Simulation summary

Q: What does SOGGA give for a neutral V<sub>Zn</sub> center in Co2 Y1 Zn1 (R3m) (supercell of 32 atoms)?
A: The DOS within ~0.4 eV of E<sub>F</sub> is 0.991 states/eV per atom, the spin polarisation in the vicinity of the Fermi level is -32.36 %, the net magnetic moment of the simulation cell (spin only) is 18.98 μ_B and the maximum local spin moment is 1.408 μ_B.

Q: What does GGA-PBEsol give for Co1 Ni7 Pd3 Pt1 (Pmm2)?
A: The DOS within ~0.4 eV of E<sub>F</sub> is 1.424 states/eV per atom, the spin polarisation in the vicinity of the Fermi level is -61.66 % and the maximum local spin moment is 1.912 μ_B.

Task: estimate the DFT-LDA result for a thin film exposing the (100) face of Cl1 Hg1 Tl1 (~9 Å thick, indexed on the ordered crystal's axes).
Answer: CBM depth below vacuum 4.21 eV

Q: What does GGA-PBEsol give for Au2 Mg1 Sc1 Si2 (P-6m2)?
A: The lowest optical-branch frequency at the BZ center (negative for an imaginary mode) is 77.91 cm-1.

Q: What does DFT-LDA give for a neutral V<sub>As</sub> center (site 3 of 3) in As4 Au1 Ca2 Pd3 (P-4m2) (relative to the pure elements, supercell of 40 atoms) (remark: doubtful: it includes the strain energy of another functional's geometry)?
A: The formation energy E<sub>f</sub> is 2.44 eV.

Task: estimate the SOGGA result for Se3 Si1 Tl2 (P-1).
Answer: E<sub>f</sub> -0.41 eV atom⁻¹

Task: estimate the r2SCAN+rVV10 result for a 2D sheet of Ni1 Se1 (P-3m1) (thickness of 4 layers).
Answer: theoretical band-gap energy 0.00 eV

Q: What does HSE give for the (110) facet of Cu1 Rh1 Sn1 Ti1 (F-43m) (thickness t = 6.6 Å) (remark: doubtful)?
A: The work function is 4.48 eV.

Task: estimate the r2SCAN+rVV10 result for Al3 Cu2 Hf1 Ni1 Sc2 (Amm2).
Answer: volume 16.0 Å³ per atom

Task: estimate the r²SCAN result for the (11-20) facet of Al1 In1 Sc1 (P-6m2) (thickness t = 11.6 Å).
Answer: DOS within ~0.2 eV of E<sub>F</sub> 0.529 states/eV per atom

Task: estimate the BEEF-vdW result for the (110) facet of As4 Sc5 Se1 (I4/m) (thickness t = 6.0 Å).
Answer: DOS within ~0.2 eV of E<sub>F</sub> 0.417 states/eV per atom

Task: estimate the HSE12s result for a neutral Ga<sub>Zr</sub> center (site 1 of 2) in Ga1 N2 Sn1 Zr4 (P-6m2) (supercell of 32 atoms).
Answer: DOS within ~0.4 eV of E<sub>F</sub> 0.348 states/eV per atom

Q: What does WC give for C1 Nb2 Si1 (P6<sub>3</sub>/mmc)?
A: The DOS within ~0.4 eV of E<sub>F</sub> is 0.373 states/eV per atom.

Task: estimate the r²SCAN result for a Ta<sub>Nb</sub> center in Br2 Cs2 I4 Nb1 (I4/mmm) (1/4 substitution).
Answer: ΔE<sub>sub</sub> 0.16 eV

Task: estimate the vdW-DF2 result for the (001) facet of In1 Na1 O6 Si2 (C2/c) (thickness t = 5.1 Å).
Answer: valence band maximum below the vacuum level 6.12 eV

Task: estimate the MACE-MPA-0 (machine-learned potential) result for Ag1 Bi3 Te4 (I4/mmm).
Answer: E<sub>f</sub> -0.14 eV atom⁻¹

Task: estimate the GGA-PBEsol result for the (100) facet of Al1 N1 O1 Zn1 (Pca2<sub>1</sub>) (thickness t = 8.2 Å).
Answer: valence band maximum below the vacuum level 5.67 eV

Q: What does GGA-PBEsol give for Ca2 La1 Mg3 (P4/mmm)?
A: The E<sub>f</sub> is -0.08 eV atom⁻¹.

Task: estimate the r²SCAN result for the (100) facet of Bi1 Se1 Y1 (P4/nmm) (thickness t = 4.2 Å).
Answer: theoretical direct gap E<sub>g</sub>,dir 1.247 eV

Q: What does SevenNet-l3i5 (machine-learned potential) give for In2Al3P3As2 (Cm)?
A: The Hill-averaged shear modulus G<sub>H</sub> is 33.47 GPa, the Young's modulus (Voigt–Reuss–Hill average) is 85.47 GPa, the ν (Hill average) is 0.277 and the empirically estimated Vickers hardness is 5.054 GPa.

Task: estimate the r2SCAN+rVV10 result for Hg substituting for Na in juangodoyite Na2CuC2O6 (P21/c) (1 in 8).
Answer: net magnetic moment of the simulation cell (spin only) 3 μ_B and maximum local spin moment 0.633 μ_B

Task: estimate the GGA-PBEsol result for a neutral Te interstitial in U2O2Te (I4/mmm) (25-atom cell) (remark: doubtful).
Answer: DOS within ~0.4 eV of E<sub>F</sub> 1.929 states/eV per atom and spin polarisation in the vicinity of the Fermi level 83.73 %

Task: estimate the PBEsol+SOC result for a N<sub>O</sub> center (site 1 of 3) in Al1 Hf1 Nb1 O6 (P4<sub>2</sub>nm) (with 8.33% nitrogen).
Answer: net magnetic moment of the simulation cell (spin only) 0.999 μ_B, maximum local spin moment 0.524 μ_B and largest single-atom μ<sub>orb</sub> (magnitude) 0.001 μ_B

Task: estimate the HSE result for a S<sub>N</sub> center in Ba2 H1 N1 (P-3m1) (1/9 substitution) (remark: doubtful: it includes the strain energy of another functional's geometry).
Answer: ΔE<sub>sub</sub> -1.64 eV

Task: estimate the HSE12s result for Sr4PbTe5 (I4/mmm).
Answer: theoretical band-gap energy 1.82 eV

Task: estimate the GGA-PBEsol result for a thin film exposing the (110) face of Cu1 Ga1 Ni1 Rh1 (thickness ≈ 8 Å) (remark: doubtful).
Answer: DOS within ~0.2 eV of E<sub>F</sub> 0.774 states/eV per atom

Task: estimate the PBEsol+DMFT result for Ca1 Ga2 Ni1 Ru1 (I-4m2).
Answer: largest long-lived d-shell local moment in the paramagnetic state 0.051 μ_B, maximum instantaneous local moment of a d shell 1.442 μ_B and effective mass enhancement 1.138

Task: estimate the LC-ωPBE result for S1 Sb3 Sc1 Se4 Te1 (Pm).
Answer: theoretical band-gap energy 4.83 eV

Q: What does r²SCAN give for the (110) facet of Al1 Cu2 Ti1 (Fm-3m) (thickness t = 6.3 Å)?
A: The DOS within ~0.2 eV of E<sub>F</sub> is 0.794 states/eV per atom.

Q: What does PET-OMat-S (machine-learned potential) give for Ge1 Si2 Ta3 W3 (P-62m)?
A: The volume is 15.8 Å³ per atom.

Task: estimate the r²SCAN result for the (010) facet of Cs2 Se4 Sn2 Sr1 (C2/m) (thickness t = 8.5 Å) (remark: doubtful: the cells may differ in a second way, such as a distortion that only some of them made, so their differences needn't come from the stated change).
Answer: valence band maximum below the vacuum level 4.31 eV

Task: estimate the HSE result for the (100) facet of Cs1 I1 O3 (Pmn2<sub>1</sub>) (thickness t = 13.1 Å).
Answer: valence band maximum below the vacuum level 6.85 eV